DFT results

BiSbS₃, ultrathin sheet, biaxially strained in plane by -1.6% | DFT-PBE | average distance from each atom to its closest neighbor: 2.741 Å | vertical height h between the lowest and highest atoms: 6.691 Å | d_min(Bi–first shell): 2.724 Å | longest center-to-vertex distance in the Bi coordination polyhedron: 2.978 Å
hexagonal ordered Ta₀.₅Nb₀.₅C in P6̄m2, #187, under +1.5% shear between [112̄0] and [11̄00] | DFT-PBEsol | average distance from each atom to its closest neighbor: 2.250 Å | d_min(C–first shell): 2.248 Å | longest center-to-vertex distance in the C coordination polyhedron: 2.265 Å
Rb3CuO2 in P21/c, +4.5% shear strain between [100] and [010] | DFT-PBEsol | average distance from each atom to its closest neighbor: 2.290 Å | d_min(Cu–first shell): 1.792 Å | longest center-to-vertex distance in the Cu coordination polyhedron: 1.800 Å
cubic SnTaRu₂ in Fm3̄m, #225, using the Ru₂FeSn cell parameters | DFT-PBEsol | average distance from each atom to its closest neighbor: 2.662 Å | mean Ta-site bond distance (CN = 8): 2.662 Å
tetragonal NiPt₂Fe in P4/mmm, #123, +2.4% axial strain along [001] at fixed cross-section | DFT-PBE | average distance from each atom to its closest neighbor: 2.700 Å | d_min(Ni–first shell): 2.700 Å | longest center-to-vertex distance in the Ni coordination polyhedron: 2.720 Å
Ruddlesden–Popper Sr3Ti2O7 in I4/mmm, +2% biaxial strain in the (001) plane, other dimensions held | DFT-PBE | average distance from each atom to its closest neighbor: 2.143 Å | d_min(O–first shell): 1.953 Å | longest center-to-vertex distance in the O coordination polyhedron: 2.007 Å
monoclinic Cu₃RbS₂ in C2/m, #12, using the KCu₃S₂ cell parameters | DFT-PBEsol | average distance from each atom to its closest neighbor: 2.401 Å | mean Rb-site bond distance (CN = 17): 3.498 Å
Mg4SnSiO8 in P3m1, +1.5% uniaxial strain along [0001], other dimensions held | DFT-PBEsol | average distance from each atom to its closest neighbor: 1.870 Å | d_min(Si–first shell): 1.663 Å | longest center-to-vertex distance in the Si coordination polyhedron: 1.667 Å
Pt2Si3 in P63/mmc, +1.6% biaxial strain in the (0001) plane, other dimensions held | DFT-PBE | average distance from each atom to its closest neighbor: 2.500 Å | d_min(Si–first shell): 2.454 Å | longest center-to-vertex distance in the Si coordination polyhedron: 2.688 Å
CuZnO2 in P3m1, +1.12% shear strain between [1-100] and [0001] | DFT-r2SCAN | average distance from each atom to its closest neighbor: 1.943 Å | d_min(Zn–first shell): 1.941 Å | longest center-to-vertex distance in the Zn coordination polyhedron: 2.008 Å
Hf3Zr3C2N2 in Pm, +1.6% biaxial strain in the (010) plane, other dimensions held | DFT (LDA) | average distance from each atom to its closest neighbor: 2.243 Å | d_min(N–first shell): 2.210 Å | longest center-to-vertex distance in the N coordination polyhedron: 2.343 Å
trigonal SnNbTe₄ in P3m1, #156, +1.5% (0001) biaxial strain, out-of-plane dimension fixed | rVV10 | average distance from each atom to its closest neighbor: 2.940 Å | d_min(Te–first shell): 2.894 Å | longest center-to-vertex distance in the Te coordination polyhedron: 2.989 Å
ordered WS₁.₅Se₀.₅, ultrathin sheet, uniaxial strain of +4% parallel to the shortest primitive vector, no Poisson relaxation | DFT-PBE | average distance from each atom to its closest neighbor: 2.435 Å | vertical height h between the lowest and highest atoms: 3.258 Å | d_min(Se–first shell): 2.543 Å | longest center-to-vertex distance in the Se coordination polyhedron: 2.565 Å
cubic WO₃ in Im3̄, #204, under +3.6% shear between [001] and [110] | DFT-PBE | average distance from each atom to its closest neighbor: 1.917 Å | d_min(O–first shell): 1.917 Å | longest center-to-vertex distance in the O coordination polyhedron: 1.918 Å
tetragonal ordered InP₀.₄Sb₀.₆ in I4̄m2, #119, using the In₅As₂Sb₃ cell parameters | DFT-PBE | average distance from each atom to its closest neighbor: 2.764 Å | mean P-site bond distance (CN = 4): 2.693 Å
tetragonal MnS in I4̄m2, #119, +2% (001) biaxial strain, out-of-plane dimension fixed | DFT-PBE | average distance from each atom to its closest neighbor: 2.409 Å | d_min(S–first shell): 2.409 Å | longest center-to-vertex distance in the S coordination polyhedron: 2.409 Å